Simulation summary

compound  space group  system  functional  remark  result
TiCoGe (titanium cobalt germanide)  -  (10-10) thin film, around 10 Å in thickness, indices relative to the ordered structure's axes, outermost Co exchanged for Pd  PBEsol  -  work function 4.8 eV
Zr2Ag2In3Sn intermetallic  Fmmm  -  PBEsol  -  formation energy -0.3 eV/atom
Pr2Fe2O3Se2  I4/mmm  -  PBEsol  -  spin polarisation near the Fermi level 69.38 %; largest spin moment on one atom 2.804 μB
Ta2NbMo13 intermetallic  P4/mmm  -  HISS  doubtful  density of states within about 0.4 eV of the Fermi level 0.336 states/eV per atom
AcLaS4 (actinium lanthanum sulfide)  Cm  (010) surface plane, thickness t = 12.9 Å  HISS+SOC  -  ionization energy 5.4 eV
CsTiSeS2  P-1  (110) surface, 10.3 Å film  LDA  -  electron affinity 3.7 eV
MgYPt2Si2 (magnesium yttrium platinum silicide)  P-3m1  -  HSE06  -  density of states within about 0.2 eV of the Fermi level 0.303 states/eV per atom
Ca4La2As3O2  I4/mmm  -  SevenNet-0 (machine-learned potential)  -  shear modulus (Hill average) 22.01 GPa; Young's modulus (Hill average) 58.75 GPa; elastic constant C11 90.12 GPa; elastic constant C12 54.41 GPa; elastic constant C13 35.62 GPa; elastic constant C33 101.6 GPa
CsCdCl2Br  P4/mmm  sulfur substitutional on chlorine, sublattice concentration 1/12  HSE06  -  calculated gap between filled and empty levels 1.958 eV; net spin moment of the cell 1 μB; largest spin moment on one atom 0.718 μB
IrCu2Al4 intermetallic  Cmmm  silver substitutional on copper, 12.5% Ag doping  r2SCAN  -  lattice constant a 6.122 Å; lattice constant b 8.123 Å; lattice constant c 4.100 Å; mean distance from the doped site to its 12 nearest neighbours 2.730 Å; change in volume per atom 1.659 %
Ag2ZrCl6 (silver zirconium chloride)  R-3  (0001) surface plane, thickness t = 17.5 Å  HSE06  -  electron affinity 4.1 eV
Hf4Nb2C3N3  P2/m  neutral Nb vacancy (next to 4 C and 2 N), 24-atom cell  HSE06  -  density of states within about 0.4 eV of the Fermi level 0.164 states/eV per atom